TaIr2AlSb2 in I-42d; r2SCAN+rVV10; volumetric mass density: 11.96 g/cm³; ΔE vs. competing phases: 73 meV atom⁻¹; cohesive energy: 6.05 eV per atom; density of states at the Fermi level: 0.01 per eV per atom